DFT results

Task: estimate the r2SCAN+rVV10 result for the reaction SnCl4(g) + H* → SnCl3* + HCl(g) (exchange with a surface group; the two bonds swap partners) at a surface Si atom at a step's edge on hydrogen-covered silicon (001)-2×1 surface containing nonrebonded SB steps (lateral cell area of 4.73 nm²).
Answer: ZPE contribution to the surface reaction barrier Ea, referenced to the adsorbed reactant -0.12 eV, ΔZPE of the transition state relative to the separated reactants -0.11 eV, zero-point vibrational contribution to ΔE_ads in the pre-reaction state 0.01 eV and ZPE contribution to the overall reaction energy, with reactants and products both at infinite separation -0.04 eV

Task: estimate the r2SCAN+rVV10 result for the reaction O-H* + MoCl5 → O-MoCl4* + HCl (first ligand exchange) on OH-terminated α-cristobalite SiO2(101), 4.9 single SiOH/nm² (lateral cell area of 1.63 nm²).
Answer: ZPE contribution to the surface reaction barrier Ea, referenced to the adsorbed reactant -0.03 eV, ΔZPE of the transition state relative to the separated reactants 0.00 eV, zero-point vibrational contribution to ΔE_ads in the pre-reaction state 0.03 eV and ZPE contribution to the overall reaction energy, with reactants and products both at infinite separation -0.12 eV